Relaxed structures from a DFT study of these cases:
- an N dangling bond (backed by three Ga) with Se in place of the N near the interface of SiO2 on the polar faces of Al0.25Ga0.75N
- an N dangling bond (backed by three Ga) near the interface of SiO2 on the polar faces of Al0.25Ga0.75N

They can include metastable forms and reference structures, such as a clean host or a free molecule. Learned potentials proposed many of the starting structures, and made any amorphous part.

A periodic cell (Al20Ga59H5N74O73SeSi33, charge +4), relaxed in r2SCAN:
265
Lattice="11.4786 0 0 -0.4415 11.4701 0 0.8757 -0.6175 24.9292" pbc="T T T"
Se 4.16 2.649 0.258
N 2.289 8.836 0.415
N 8.536 7.205 0.487
N 4.66 10.983 0.536
N 5.45 7.942 0.64
N 9.402 4.165 0.694
N 3.338 5.797 0.706
N 0.188 6.418 0.692
N 1.821 0.314 0.816
N 7.293 1.901 0.835
N 0.982 3.378 0.826
N 6.336 5.026 0.796
N 7.789 10.331 0.839
N 10.379 1.11 0.923
N 10.72 9.53 0.878
Ga 10.321 7.692 1.248
Ga 4.105 9.255 1.199
Ga 6.796 0.084 1.326
Ga 3.689 0.568 1.29
Ga 8.129 5.476 1.327
Ga 1.917 7.079 1.258
Ga 7.244 8.534 1.308
Al 1.012 9.996 1.302
Al 0.598 1.616 1.439
Ga 9.067 2.385 1.424
Ga 2.578 4.208 1.399
Ga 11.126 4.704 1.361
Al 5.046 6.237 1.42
Ga 6.127 3.258 1.466
Al 9.482 10.843 1.455
N 3.729 0.84 3.218
N 1.992 7.007 3.247
N 10.299 7.707 3.226
N 4.122 9.219 3.206
N 1.114 9.965 3.209
N 6.785 0.094 3.281
N 0.647 1.629 3.304
N 2.835 3.993 3.275
N 11.196 4.684 3.296
N 8.074 5.458 3.281
N 5.031 6.235 3.296
N 7.179 8.484 3.257
N 9.457 10.791 3.325
N 8.998 2.408 3.36
N 5.935 3.221 3.351
Ga 1.953 0.311 3.88
Ga 10.343 1.114 3.941
Ga 4.15 2.641 3.881
Ga 1.045 3.41 3.941
Al 6.345 4.991 3.932
Al 3.289 5.758 3.907
Ga 0.187 6.479 3.892
Ga 8.541 7.239 3.923
Al 5.448 8.003 3.886
Al 2.401 8.753 3.892
Ga 10.793 9.492 3.879
Ga 7.673 10.279 3.921
Ga 4.596 11.013 3.907
Ga 7.232 1.867 3.961
Ga 9.422 4.204 3.956
N 1.958 0.337 5.818
N 4.134 2.647 5.825
N 6.345 4.97 5.819
N 3.25 5.748 5.802
N 5.435 8.032 5.791
N 2.424 8.736 5.817
N 10.793 9.512 5.827
N 10.34 1.112 5.875
N 7.207 1.841 5.893
N 1.023 3.441 5.869
N 9.467 4.213 5.896
N 0.206 6.453 5.864
N 8.544 7.252 5.872
N 7.64 10.312 5.879
N 4.613 11.011 5.869
Ga 2.811 3.951 6.446
Al 1.95 6.981 6.429
Al 6.78 0.088 6.483
Ga 3.72 0.845 6.469
Ga 0.639 1.618 6.478
Ga 8.997 2.394 6.464
Ga 5.911 3.182 6.48
Al 11.213 4.698 6.461
Ga 8.099 5.464 6.523
Ga 5.03 6.249 6.505
Ga 10.328 7.745 6.477
Ga 7.193 8.513 6.512
Al 4.157 9.259 6.461
Ga 1.077 10.029 6.466
Ga 9.449 10.778 6.46
N 1.949 6.963 8.336
N 6.781 0.106 8.384
N 3.693 0.893 8.425
N 0.67 1.578 8.422
N 8.996 2.383 8.386
N 5.88 3.223 8.437
N 2.833 3.918 8.387
N 11.21 4.674 8.355
N 10.3 7.78 8.435
N 4.197 9.236 8.374
N 1.086 10.098 8.435
N 9.46 10.767 8.402
N 8.056 5.447 8.479
N 5.078 6.248 8.501
N 7.154 8.486 8.482
Al 4.139 2.67 8.948
Ga 2.401 8.766 8.937
Ga 10.333 1.1 8.992
Ga 7.224 1.906 9.03
Ga 1.06 3.384 9.032
Ga 9.438 4.165 9.02
Ga 3.295 5.687 9.034
Ga 0.15 6.467 8.952
Ga 7.683 10.288 9.025
Ga 4.576 11.046 9.037
Al 1.983 0.372 9.064
Al 6.334 4.947 9.132
Ga 8.536 7.243 9.11
Ga 10.809 9.548 9.105
Al 5.436 8.01 9.165
N 4.086 2.744 10.791
N 10.312 1.121 10.893
N 9.458 4.103 10.938
N 0.157 6.515 10.893
N 2.376 8.696 10.868
N 7.715 10.296 10.943
N 2.012 0.407 11.012
N 7.266 1.919 10.98
N 0.993 3.315 10.988
N 3.213 5.727 11.027
N 4.545 11.032 11.02
N 6.33 4.929 11.096
N 8.54 7.255 11.063
N 10.849 9.6 11.13
Al 1.894 6.973 11.224
N 5.356 8.082 11.16
Ga 6.794 0.119 11.537
Ga 11.214 4.683 11.53
Ga 3.821 1.01 11.552
Al 0.564 1.535 11.586
Al 9.024 2.367 11.587
Ga 5.832 3.087 11.598
Ga 2.764 3.909 11.632
Ga 1.217 10.077 11.641
Ga 9.436 10.844 11.617
Ga 8.147 5.417 11.664
Ga 10.332 7.757 11.732
Ga 7.211 8.556 11.72
Al 3.955 9.35 11.676
Ga 4.987 6.225 11.82
O 5.07 1.951 13.015
O 2.652 9.805 13.096
O 11.717 0.926 13.19
H 2.703 3.808 13.176
O 6.955 -0.055 13.301
O 9.339 2.145 13.27
O 11.413 5.137 13.265
H 10.422 7.875 13.287
O 8.733 5.21 13.358
O 7.528 8.931 13.48
O 5.001 5.984 13.627
O 9.087 11.045 13.757
Si 10.313 1.086 13.994
Si 7.494 10.425 14.087
Si 10.117 5.222 14.207
O 3.297 7.702 14.488
Si 5.197 2.276 14.635
O 6.393 3.397 14.73
Si 3.004 9.28 14.658
Si 4.135 6.368 14.942
O 4.399 10.041 14.869
O 3.716 2.765 15.07
O 10.097 6.572 15.134
O 2.971 5.26 15.23
O 10.18 4.013 15.25
O 10.646 1.468 15.519
O 5.56 1.023 15.566
O 6.889 10.501 15.592
O 1.163 3.252 15.708
Si 2.693 3.774 15.825
O 7.764 5.592 15.817
O 1.894 9.503 15.796
Si 5.327 10.921 15.865
Si 7.122 4.077 16.031
Si 11.087 2.956 16.055
O 5.019 6.623 16.311
Si 8.929 6.684 16.263
O 8.624 8.278 16.468
O 10.926 9.615 16.61
O 8.137 3.023 16.715
O 5.915 4.308 17.086
Si 0.969 9.356 17.139
Si 9.476 9.39 17.32
O 4.772 10.566 17.331
O 3.032 3.786 17.382
O 10.615 3.076 17.603
Si 5.586 5.798 17.635
O 8.651 10.762 17.587
O 9.461 6.185 17.708
O 1.089 7.9 17.881
Si 9.046 2.972 18.073
O 1.431 10.499 18.209
O 6.929 6.312 18.438
Si 3.157 4.62 18.744
O 4.408 5.654 18.721
O 9.849 8.885 18.819
Si 5.343 -0.455 18.883
Si 8.462 0.036 18.91
O 8.853 1.592 18.862
Si 8.425 5.789 18.9
O 8.547 4.178 19.048
O 1.848 5.537 18.972
O 6.884 -0.09 19.052
O 4.488 0.907 19.155
Si 1.389 7.06 19.257
Si 1.638 -0.371 19.706
O 2.015 1.199 19.829
O 3.413 3.444 19.819
O 4.436 9.752 19.811
Si 3.49 1.851 20.025
O 2.578 7.837 20.035
Si 9.914 9.829 20.149
O 11.153 10.856 20.142
O 11.574 6.888 20.236
O 8.613 10.765 20.231
O 8.905 6.48 20.282
Si 3.23 9.145 20.709
O 2.126 10.332 20.798
Si 10.195 7.132 21.017
O 10.016 8.717 21.303
O 4.068 1.793 21.558
O 5.995 -0.17 21.922
O 3.596 8.756 22.271
Si 4.943 0.866 22.477
O 10.174 6.489 22.556
O 6.157 8.638 23.05
O 1.665 7.129 23.146
O 5.498 4.102 23.321
O 8.91 4.19 23.319
O 11.583 4.157 23.287
O 10.124 1.901 23.427
O 2.862 4.546 23.389
O 7.456 6.26 23.387
O 4.769 6.544 23.443
Ga 6.045 10.374 23.425
O 3.998 -0.008 23.464
O 1.512 0.832 23.501
Si 2.629 8.33 23.512
O 8.207 -0.539 23.585
O 8.694 8.337 23.565
O 10.336 10.334 23.604
O 5.885 1.627 23.676
Ga 1.282 5.449 23.662
Si 9.061 6.788 23.675
O 1.667 9.653 23.678
Si 10.259 3.447 23.805
Ga 7.204 4.358 23.784
Si 4.293 5.037 23.828
Si 6.17 7.279 23.798
Ga 11.233 0.584 23.862
Si 2.521 -0.291 23.981
Si 8.867 9.866 23.997
H 8.201 1.258 24.739
H 1.883 2.756 24.729
H 11.559 9.018 24.786

A periodic cell (Al20Ga59H5N74O73SeSi33), relaxed in r2SCAN:
265
Lattice="11.4786 0 0 -0.4415 11.4701 0 0.8757 -0.6175 24.9292" pbc="T T T"
Se 4.109 2.6 0.141
N 2.264 8.79 0.444
N 8.492 7.172 0.497
N 9.421 4.155 0.711
N 6.301 4.957 0.716
N 3.296 5.757 0.742
N 0.156 6.415 0.719
N 5.423 7.916 0.653
N 4.587 10.961 0.678
N 1.83 0.299 0.827
N 7.281 1.892 0.839
N 0.981 3.363 0.846
N 10.378 1.089 0.89
N 10.695 9.513 0.862
N 7.777 10.284 0.858
Ga 10.269 7.676 1.241
Ga 4.074 9.225 1.238
Ga 6.77 0.056 1.266
Ga 3.669 0.641 1.34
Ga 8.071 5.425 1.284
Ga 1.902 7.027 1.289
Ga 7.215 8.497 1.299
Al 0.997 9.987 1.276
Al 0.601 1.59 1.411
Ga 9.054 2.366 1.396
Ga 6.011 3.204 1.404
Ga 2.705 4.031 1.384
Ga 11.15 4.681 1.379
Al 5.036 6.181 1.373
Al 9.457 10.825 1.428
N 10.267 7.689 3.224
N 4.093 9.182 3.243
N 1.087 9.943 3.204
N 6.767 0.074 3.268
N 3.701 0.826 3.281
N 0.624 1.611 3.291
N 8.98 2.386 3.34
N 5.901 3.191 3.326
N 2.81 3.971 3.31
N 11.174 4.666 3.311
N 8.04 5.428 3.26
N 5.01 6.2 3.273
N 1.962 6.986 3.271
N 7.15 8.459 3.259
N 9.437 10.777 3.306
Ga 1.925 0.292 3.877
Ga 10.323 1.099 3.921
Ga 7.202 1.848 3.926
Ga 4.124 2.629 3.893
Ga 1.033 3.394 3.932
Ga 9.392 4.184 3.934
Al 6.316 4.953 3.905
Al 3.264 5.726 3.895
Ga 0.158 6.461 3.892
Ga 8.505 7.208 3.905
Al 5.423 7.965 3.877
Al 2.371 8.732 3.897
Ga 10.765 9.476 3.863
Ga 7.645 10.262 3.895
Ga 4.579 10.993 3.894
N 1.93 0.317 5.822
N 4.115 2.63 5.845
N 6.321 4.946 5.803
N 3.23 5.73 5.8
N 5.411 8.003 5.788
N 2.397 8.716 5.821
N 10.766 9.491 5.814
N 10.316 1.094 5.859
N 7.184 1.825 5.875
N 0.998 3.42 5.866
N 9.44 4.194 5.878
N 0.182 6.431 5.863
N 8.517 7.227 5.858
N 7.616 10.292 5.864
N 4.594 10.988 5.871
Ga 8.972 2.377 6.447
Ga 2.785 3.932 6.444
Al 1.926 6.958 6.423
Al 4.138 9.237 6.448
Ga 9.422 10.762 6.441
Al 6.76 0.072 6.466
Ga 3.698 0.823 6.458
Ga 0.611 1.602 6.469
Ga 5.893 3.163 6.477
Al 11.184 4.673 6.451
Ga 8.074 5.442 6.516
Ga 5.009 6.222 6.499
Ga 10.298 7.723 6.464
Ga 7.172 8.492 6.498
Ga 1.048 10.008 6.455
N 11.184 4.647 8.338
N 1.932 6.94 8.327
N 6.759 0.093 8.369
N 3.67 0.871 8.423
N 0.646 1.561 8.413
N 8.973 2.368 8.37
N 5.862 3.21 8.437
N 2.813 3.898 8.384
N 10.274 7.753 8.412
N 4.177 9.216 8.366
N 1.063 10.075 8.422
N 9.435 10.752 8.383
N 8.032 5.426 8.472
N 5.06 6.227 8.498
N 7.132 8.467 8.466
Al 4.117 2.658 8.941
Ga 0.117 6.444 8.94
Ga 2.38 8.741 8.916
Al 1.953 0.351 9.036
Ga 10.305 1.087 8.97
Ga 7.205 1.892 9.022
Ga 1.033 3.373 9.036
Ga 9.415 4.147 9.019
Ga 3.276 5.663 9.033
Ga 7.654 10.269 9.002
Ga 4.562 11.027 9.018
Al 6.319 4.933 9.138
Ga 8.511 7.224 9.108
Ga 10.773 9.521 9.072
Al 5.421 7.992 9.152
N 4.088 2.709 10.783
N 10.299 1.106 10.877
N 9.433 4.09 10.934
N 0.152 6.474 10.864
N 2.36 8.671 10.856
N 7.691 10.28 10.924
N 1.984 0.37 10.989
N 7.256 1.902 10.973
N 0.996 3.293 10.984
N 3.205 5.704 11.023
N 4.533 11.009 11.016
N 6.314 4.92 11.107
N 8.533 7.231 11.052
N 5.343 8.067 11.148
N 10.822 9.564 11.074
Al 1.874 6.935 11.184
Ga 6.793 0.104 11.53
Ga 3.793 0.977 11.477
Ga 11.2 4.658 11.522
Ga 9.431 10.82 11.535
Al 0.548 1.525 11.56
Al 9.021 2.356 11.56
Ga 5.824 3.069 11.591
Ga 1.172 10.033 11.563
Ga 2.75 3.875 11.663
Ga 8.164 5.395 11.672
Ga 10.33 7.725 11.742
Ga 7.218 8.53 11.696
Al 3.942 9.321 11.664
Ga 4.974 6.206 11.812
O 5.114 2.005 13.055
O 2.692 9.726 13.113
O 11.716 0.941 13.179
H 2.801 3.771 13.183
O 6.95 -0.067 13.302
O 9.317 2.127 13.255
O 11.406 5.138 13.258
H 10.544 7.846 13.254
O 8.713 5.261 13.388
O 7.526 8.911 13.466
O 4.973 6.078 13.647
O 9.09 11.033 13.764
Si 10.304 1.077 13.968
Si 7.504 10.405 14.057
Si 10.107 5.244 14.194
Si 5.245 2.3 14.661
O 3.276 7.727 14.712
Si 3.016 9.312 14.701
O 6.414 3.451 14.792
O 4.401 10.092 14.912
Si 4.15 6.383 15.001
O 3.767 2.733 15.162
O 10.187 4.012 15.233
O 10.127 6.563 15.176
O 3.017 5.244 15.285
O 10.649 1.467 15.499
O 5.658 1.05 15.591
O 6.92 10.473 15.581
O 1.187 3.239 15.706
Si 2.721 3.753 15.849
O 1.905 9.64 15.831
O 7.784 5.622 15.912
Si 5.382 10.942 15.874
Si 11.096 2.959 16.019
Si 7.158 4.105 16.085
Si 8.985 6.702 16.294
O 5.071 6.596 16.364
O 8.682 8.304 16.517
O 10.942 9.735 16.654
O 8.174 3.039 16.755
O 5.968 4.29 17.177
Si 0.99 9.486 17.177
O 3.019 3.768 17.42
Si 9.497 9.445 17.353
O 4.859 10.592 17.365
O 10.658 3.069 17.589
O 8.619 10.789 17.626
Si 5.619 5.783 17.695
O 9.502 6.226 17.755
O 1.108 8.023 17.91
Si 9.103 2.999 18.093
O 1.443 10.636 18.259
O 6.949 6.309 18.52
Si 3.136 4.635 18.758
O 4.416 5.635 18.757
Si 5.357 -0.393 18.908
O 8.892 1.627 18.902
O 1.834 5.584 18.909
Si 8.473 5.825 18.943
O 9.903 8.973 18.853
Si 8.474 0.076 18.956
O 6.893 -0.005 19.134
O 4.516 0.992 19.1
O 8.625 4.209 19.08
Si 1.422 7.114 19.245
Si 1.672 -0.333 19.808
O 3.342 3.479 19.866
O 4.403 9.864 19.874
O 2.701 7.804 19.958
O 2.201 1.165 20.137
Si 3.645 1.917 20.125
O 11.587 -0.466 20.159
Si 9.957 9.909 20.192
O 8.96 6.545 20.302
O 11.627 6.964 20.251
O 8.624 10.802 20.27
Si 3.23 9.118 20.732
O 2.002 10.16 20.826
Si 10.249 7.196 21.061
O 10.092 8.787 21.323
O 4.587 2.037 21.471
O 6.235 0.034 21.961
Si 5.973 1.56 22.1
O 3.577 8.673 22.255
O 10.193 6.545 22.566
O 7.123 2.48 22.65
O 1.625 7.135 23.137
O 6.034 8.71 23.146
O 5.397 4.196 23.289
O 11.605 4.175 23.258
O 7.355 6.247 23.335
O 10.183 1.962 23.422
O 2.807 4.579 23.4
O 4.223 -0.312 23.489
O 1.615 0.727 23.475
O 9.002 4.462 23.476
O 4.666 6.607 23.513
Si 2.635 8.29 23.542
O 10.127 10.42 23.527
Ga 5.626 10.454 23.516
Ga 7.171 4.113 23.625
O 8.652 8.273 23.579
Ga 1.253 5.478 23.706
Si 8.983 6.66 23.659
O 1.68 9.613 23.719
Ga 11.289 0.577 23.834
Si 10.289 3.506 23.835
Si 6.119 7.297 23.803
O 7.496 10.835 23.79
Si 4.227 5.075 23.872
Si 2.711 -0.351 23.958
Si 8.712 9.831 24
H 8.168 1.244 24.743
H 1.898 2.752 24.75
H 11.545 8.987 24.769
